{"formula": "CuGaO4Rh", "sg": "P4122", "xc": "r2SCAN", "calculated band gap of the insulating spin channel [eV]": 2.00}
{"formula": "CrSe6U2", "sg": "P21/c", "xc": "r2SCAN", "number of electrons in occupied 3d states per Cr atom": 4.8, "chromium 3d band centre (filled states only, Fermi level at zero) [eV]": -2.20, "number of electrons in occupied 6d states per U atom": 2.4, "number of electrons in occupied 5f states per U atom": 2.9, "uranium 5f band centre (filled states only, Fermi level at zero) [eV]": -0.84, "number of electrons in occupied 4p states per Se atom": 4.3}